Computed values

amorphous InGaZnO4, In atom (neighbours O at 2.11, 2.11, 2.14, 2.17 and 2.20 Å; nearest metal Ga at 3.07 Å; 4.45 Å from the defect) at an O vacancy (charge +1; the missing O was bonded to 1 In, 1 Ga and 1 Zn; nearest metals Zn at 1.9 Å, Ga at 2.0 Å, In at 2.6 Å, Ga at 2.6 Å and In at 2.9 Å) by DFT (r2SCAN) (remark: not checked against measurements; a learned potential made the glass; it may ionize in a larger cell; this method's Ga and In couplings were 30 to 70% too small in two measured radicals; the isotropic part lacks core polarization; this form is never the stable one in HSE06) -> isotropic ¹¹⁵In hyperfine coupling 117 MHz, principal ¹¹⁵In hyperfine value (smallest in size) 115 MHz, principal ¹¹⁵In hyperfine value (middle in size) 115 MHz, principal ¹¹⁵In hyperfine value (largest in size) 122 MHz